First-principles data

## C1 Hf1 Si1 Ta1 (R3m)
revPBE results
remark: doubtful: it includes the strain energy of another functional's geometry
ΔHf: -0.55 eV atom⁻¹